Calculated properties

gas-phase dissociative ionization e⁻ + Ir(allyl)2 → Ir(allyl)⁺ + allyl + 2 e⁻ | CCSD(T)//ωB97X-D3(BJ) (remark: not checked against measurements) | thermochemical reaction threshold ΔE(0 K) 10.67 eV